Simulation summary

## PtMoNb2 (Fm-3m)
DFT-HSE06 results
lowest zone-center optical phonon frequency (negative if imaginary): 108.5 cm⁻¹

## CoFeMn2Y2Ge4 (C222)
LAK results
remark: doubtful: it includes the strain energy of another functional's geometry
formation energy per atom: -0.45 eV atom⁻¹

## Pt3AlLa4Ge4 (C2)
BEEF-vdW results
average DOS within approximately ±0.4 eV of the Fermi level: 0.671 states/eV per atom
formation energy referenced to the I41md phases of LaAlGe and LaPtGe: 10.25 meV atom⁻¹

## GaRhV6 (Pm-3)
DFT-r2SCAN results
λ: 0.758
electron mean free path λ (300 K): 1.642 nm